## CdHg3Zn4Te8 [P3m1]
DFT-PBEsol results
bulk modulus B: 45 GPa